Within DFT (r2SCAN), As replacing Zr (As$_{Zr}$) in monoclinic ZrO$_2$ [P2$_1$/c] (charge state -1) is found to have a Q_Zr (Bader, single atom at r = 3.5 Å from the defect centre) of 2.66 e, an avg. Bader charge (2 O sites, 3.5 Å from defect center) of -1.33 e, a Q_Zr (Bader, single atom at r = 3.6 Å from the defect centre) of 2.66 e, a Q_Zr (Bader, single atom at r = 3.7 Å from the defect centre) of 2.65 e, a Q_O (Bader, single atom at r = 3.7 Å from the defect centre) of -1.30 e and a Q_O (Bader, single atom at r = 4.7 Å from the defect centre) of -1.30 e.